Computed values

revPBE run on Cd3SeTe2 (P3m1), neutral Cd vacancy (next to 3 Se and 1 Te), 24-atom cell, from the pure elements (remark: doubtful: it includes the strain energy of another functional's geometry) finished: defect formation enthalpy ΔH_f = 2.69 eV
SevenNet-l3i5 (machine-learned potential) run on diamond cubic Si, neutral interstitial Si, 54-site supercell, all Δμ = 0 relative to the elemental phases finished: defect formation enthalpy ΔH_f = 3.51 eV